Calculated properties

1. orthorhombic CsAgCu2I4 (space group #23): r2SCAN+rVV10 electron mass (along a) 0.30 m_e, electron mass (along b) 0.50 m_e, electron mass (along c) 0.56 m_e
2. orthorhombic BaLaAgTe2Se (space group #63): r2SCAN+rVV10 formation energy -1.7 eV per atom
3. cubic MgTaRhIr (space group #216): r²SCAN plasma frequency 4.57 eV, rms Fermi velocity 4.06 ×10⁵ m/s, resistivity times mean free path 10.2 ×10⁻¹⁶ Ω m²
4. hexagonal BaRhO3 (space group #194): r²SCAN interband ε2 (3 eV) 2.0, interband ε2 (5 eV) 7.6
5. monoclinic Ca3Th2HfAs6 (space group #12): r2SCAN+rVV10 electrons per atom (filled shells, As 4p) 4.2, band centre from the valence band top (filled shells, As 4p) -1.93 eV
6. tetragonal CuGa2Se4 (space group #111): r²SCAN (remark: metallic, and in good metals electrons carry most of the heat) bulk over shear modulus 2.31, longitudinal sound speed 3.80 km/s, transverse sound speed 1.99 km/s, mean sound speed 2.23 km/s, Debye temperature 232 K, minimum lattice thermal conductivity 0.53 W/(m K)
7. rhombohedral Co2PtSi4 (space group #166): r²SCAN mean Bader basin volume (Co) 12.7 Å³, mean Bader basin volume (Pt) 20.4 Å³, mean Bader basin volume (Si) 11.8 Å³
8. rhombohedral Mg2CrV3S8 (space group #166): r2SCAN shifted to the HSE06 gap refractive index at long wavelengths 2.70, electronic permittivity 7.28, refractive index at 589 nm 3.13, birefringence at long wavelengths 0.231, birefringence at 589 nm 0.474, onset of direct absorption at 1 per μm 1.91 eV